Computed values

compound	space group	functional	remark	energy of mixing from YNbO4 and YTaO4 in the P21 structure [meV/atom]
Y2TaNbO8	P1	r2SCAN	doubtful: it includes the strain energy of another functional's geometry	0.131